crystal & space group & case & method & lowest optical phonon at the zone centre (negative if imaginary) [cm⁻¹] \\
\hline
Sc$_{3}$InN$_{4}$ (scandium indium nitride) & Pmmm, #47 & +2.4% (010) biaxial strain & PET-OMat-S+D3(BJ) (machine-learned potential) & 113.1 \\